Calculated properties

MACE-MPA-0 (machine-learned potential) gives an isolated sheet of molybdenum(IV) sulfide (isotropic in-plane strain of +2.4%) a lowest zone-center optical phonon frequency (negative if imaginary) of 239.8 cm^-1.
DFT (PBE) gives hafnium dioxide (P42/nmc) (biaxially strained by -1% in the (001) plane) a lowest zone-center optical phonon frequency (negative if imaginary) of 72.39 cm^-1, an average electronic part of the relative permittivity of 5.015 and an orientationally averaged refractive index in the long-wavelength limit of 2.239. As measured, unstrained HfO2 (phase not stated) has an electronic permittivity of 4 (refractive index squared) and a refractive index of 1.95 (infrared).
MACE-MPA-0 (machine-learned potential) predicts that CuAu-I-type GaSb0.5As0.5 (biaxially strained by -1.6% in the (110) plane) has a lowest zone-center optical phonon frequency (negative if imaginary) of 61.61 cm^-1.
PET-OMat-S (machine-learned potential) gives titanium aluminide (P-6m2) (biaxially strained by -1.6% in the (11-20) plane) a lowest zone-center optical phonon frequency (negative if imaginary) of 165.1 cm^-1.
EAM (force field) predicts that L12 Au3Ni (Pm-3m) (at 2 GPa) has a lowest zone-center optical phonon frequency (negative if imaginary) of 85.29 cm^-1.
MACE-MPA-0 (machine-learned potential) predicts that FeLaSi (P4/nmm) (uniaxial strain ε = +0.5% along [110]) has a lowest zone-center optical phonon frequency (negative if imaginary) of 82.73 cm^-1.
r2SCAN meta-GGA predicts that HfZrTi2O8 (Cmm2) (+0.5% uniaxial strain along [100]) has a lowest zone-center optical phonon frequency (negative if imaginary) of 17.42 cm^-1.
r2SCAN meta-GGA predicts that PbSi5N8 (R-3m) has a lowest zone-center optical phonon frequency (negative if imaginary) of 127.5 cm^-1 and an average electronic part of the relative permittivity of 5.756.
DFT (PBEsol) gives LiInO2 (I41/amd) (+2.4% biaxial strain in the (100) plane) a lowest zone-center optical phonon frequency (negative if imaginary) of 125.3 cm^-1, an average electronic part of the relative permittivity of 4.424 and an orientationally averaged refractive index in the long-wavelength limit of 2.103.
PBE+D3(BJ) predicts that ordered GaTe0.5Se0.5 (R3m) (uniaxial strain ε = +1.5% along [1-100]) has a lowest zone-center optical phonon frequency (negative if imaginary) of 49.02 cm^-1.
PBE+D4 gives ordered InSe0.5S0.5 (P-6m2) a lowest zone-center optical phonon frequency (negative if imaginary) of 21.42 cm^-1.
PET-MAD-S 1.6 (machine-learned potential) predicts that ordered Sn0.5Ge0.5O2 (Cmmm) has a lowest zone-center optical phonon frequency (negative if imaginary) of 136.3 cm^-1.